When Cs single atom + V_Te(top) in free-standing 1H-MoTe2 monolayer (where it lands from below) is calculated with r2SCAN+rVV10, the QTAIM charge of Cs is 0.84 e, the Hirshfeld spin moment of Cs is 0.01 Bohr magnetons, the net spin magnetization is 1 Bohr magnetons and the minimum Cs–Te distance is 3.79 Å.